Computed values

1. bare TiN(100), H2 adsorbed on a full inhibitor layer of butylamine (bound by BuNH2 → C4H10N* + ½ H2; 5.6 per nm²), 1.78 nm² cell, gas at 10 Pa: transition-state theory on rev-vdW-DF2//r2SCAN+rVV10 (remark: r2SCAN+rVV10 missed its lab check on layers' densities and losses) log10 of the equilibrium fractional coverage of the molecular (non-dissociated) precursor state at 250 °C, ignoring its reactions -10.5
2. amorphous HfO2 with 6.7 OH per nm², reaction O-H* + InCp → O-In* + CpH (InCp = (cyclopentadienyl)indium) at a full inhibitor layer of (dimethylamino)trimethylsilane (bound by SiMe3(NMe2) + H* → SiC3H9* + C2H7N; 2.5 per nm²), 1.19 nm² cell, gas at 10 Pa: transition-state theory on optB88-vdW//r2SCAN+rVV10 (remark: not checked against measurements; one patch of a glass that a learned potential made; with estimated vibrations) Arrhenius activation energy of the surface reaction starting from the adsorbed state at 250 °C 1.00 eV, base-10 logarithm of the unimolecular rate constant from the adsorbed state in s⁻¹ at 250 °C 2.9, log10 of the backward rate constant (s⁻¹) at 250 °C 4.7, k_B T² d ln k_des/dT for the gaseous product at 250 °C 0.48 eV, log10(k_des/s⁻¹) of the gaseous product at 250 °C 11.4, decadic logarithm of the reaction probability per incident molecule at 250 °C -6.5
3. bare W(110), bis(acetylacetonato)dioxomolybdenum adsorbed on a full inhibitor layer of acetylacetone (enol) (bound by Hacac → C5H7O2* + ½ H2; 2.7 per nm²), 1.48 nm² cell: optB88-vdW//r2SCAN+rVV10 (remark: not checked against measurements) adsorption energy for molecular (undissociated) adsorption, negative if favourable -1.07 eV
4. amorphous SiO2 surface bearing 4.1 OH groups per nm², reaction O-H* + Mo(MeCp)(CO)2(NO) → O-Mo(CO)2(NO)* + MeCpH (Mo(MeCp)(CO)2(NO) = dicarbonyl(methylcyclopentadienyl)(nitrosyl)molybdenum) at a full inhibitor layer of acetic acid (bound by AcOH + OH* → C2H3O2* + H2O; 3.4 per nm²), less one molecule per cell,, surface cell area 1.45 nm²: optB88-vdW//r2SCAN+rVV10 (remark: not checked against measurements; a higher saddle may lie on the way; an unconfirmed saddle; one patch of a glass that a learned potential made; the slab has a lower form) ΔE‡ relative to the separated reactants 0.61 eV, reaction barrier from the adsorbed state 1.55 eV, ΔE_TS, inhibited minus uninhibited surface, each at its best site 0.18 eV
5. bare Cu(111) slab, reaction [C2H3O2]* + Ru(PhEt)(Et-chd) → [C2H3O2]Ru(PhEt)* + Et-chd (Ru(PhEt)(Et-chd) = (1-ethyl-1,4-cyclohexadiene)(ethylbenzene)ruthenium) at a full inhibitor layer of acetic acid (bound by AcOH → C2H3O2* + ½ H2; 6.7 per nm²), 1.48 nm² slab cell, gas phase at 10 Pa: transition-state theory on r2SCAN+rVV10 (remark: not checked against measurements; from a constrained structure, not a true saddle; the true top may be higher; with estimated vibrations) Arrhenius activation energy of the surface reaction starting from the adsorbed state at 250 °C 1.98 eV, log10(ν / s⁻¹) of the reaction out of the adsorbed state at 250 °C 15.9, base-10 logarithm of the unimolecular rate constant from the adsorbed state in s⁻¹ at 250 °C -3.2, decadic logarithm of the reaction probability per incident molecule at 250 °C -17.5
6. bare Ru(0001) slab, bis(N,N'-diisopropylacetamidinato)cobalt adsorbed, surface cell area 1.57 nm²: RPBE//r2SCAN+rVV10 (remark: not checked against measurements; the adsorbed molecule has a nearly broken bond) adsorption energy for molecular (undissociated) adsorption, negative if favourable 1.52 eV